Bi2Te2O5(TeO3)2 (P21/c), interstitial O by r2SCAN with HSE06 band edges (remark: further charges may be stable) => transition level above valence band (0/-2) 1.72 eV, transition level below conduction band (0/-2) 2.35 eV
yttrium aluminium monoclinic (YAM), Mg_Y defect, site 4e at 0.41 0.63 0.06 by r2SCAN with HSE06 band edges (remark: further charges may be stable) => zero phonon line (electron capture at charge 0) 4.56 eV, relaxation energy (electron capture at charge 0) 1.33 eV, mean phonon energy (electron capture at charge 0) 59 meV, lower bound on the Huang Rhys factor (electron capture at charge 0) 22.5, classical barrier to nonradiative capture (electron capture at charge 0) 1.95 eV, emission peak if radiative (electron capture at charge 0) 3.23 eV
bulk 2H-tungsten disulfide, Inᵢ migration, q=+1 by r2SCAN (remark: r2SCAN's barrier changed by -0.28 eV from the smaller supercell to the larger, so it may not be converged in the cell's size) => migration barrier (within the (0 0 1) plane) 1.48 eV
PuTlRbSe₃ (P2₁/m, no. 11) by HSE06 => calculated layer band gap 1.28 eV
ordered Cd₀.₇₅Zn₀.₂₅S (P4̄3m, no. 215), Hᵢ defect by r2SCAN with HSE06 band edges => transition level above valence band (+1/-1) 2.08 eV, transition level below conduction band (+1/-1) 0.26 eV
Sr3ZnPdO6 (R-3c), Sr vacancy by HSE06 => transition level above valence band (0/-1) 0.59 eV, transition level below conduction band (0/-1) 3.23 eV, transition level above valence band (-1/-2) 0.76 eV, transition level below conduction band (-1/-2) 3.07 eV
tetragonal silver indium selenide, Hᵢ defect, in the growth that favours it most by r2SCAN+rVV10 with HSE06 band edges => formation energy with Fermi level in mid gap 1.25 eV
CrB-type manganese monoboride, neutral Va_B defect, B-rich by r2SCAN => unrelaxed formation energy 2.26 eV, change of net moment 0.9 μB
Cr2SiO4 (Fddd), (001) surface, ending in 2 O over Cr2Si, from the bulk band edges by HSE06 => ionization energy 6.4 eV
MgDy₂Ge₂ (P4/mbm, no. 127), (100)-oriented surface, terminated by half a plane of Mg over Ge by r2SCAN => tensile surface stress averaged over directions 0.7 N/m
CaLaAgTe3 (P21/m), La on Ca's site by HSE06 => transition level above valence band (+1/0) 1.23 eV, transition level below conduction band (+1/0) 0.03 eV
Mo2Se3S (P3m1), N on S's site by r2SCAN+rVV10 with HSE06 band edges => transition level above valence band (0/-1) 0.32 eV, transition level below conduction band (0/-1) 0.90 eV
Ag2GaAlS4 (I-4), S vacancy by r2SCAN with HSE06 band edges => transition level above valence band (+2/0) 0.80 eV, transition level below conduction band (+2/0) 1.90 eV, transition level above valence band (0/-1) 2.16 eV, transition level below conduction band (0/-1) 0.55 eV, transition level above valence band (-1/-2) 2.70 eV, transition level below conduction band (-1/-2) 0.01 eV
ordered Hf₀.₅Zr₀.₅O₂ (Pc, no. 7), W_Hf-Si_Hf pair, an ordered alloy by HSE06 => binding energy (positive if they attract) (Fermi level at the host's own trapped hole's level) 0.31 eV, binding energy (positive if they attract) (Fermi level at mid-gap) 0.70 eV, binding energy (positive if they attract) (between neutral defects) 0.08 eV
gadolinium cuprate (Cmce, no. 64) by r2SCAN => formation energy -2.9 eV per atom
double perovskite FeCoLa₂O₆ (R3̄, no. 148), (101̄1)-oriented surface, terminated by half a plane of LaO over O and Co and, on the other side, terminated by half a plane of LaO over O and Fe by r2SCAN+U => mean surface energy 1.57 J/m², filled surface states above valence top 0.24 eV, empty surface states below conduction bottom 0.20 eV, mean tensile surface stress averaged over directions 0.0 N/m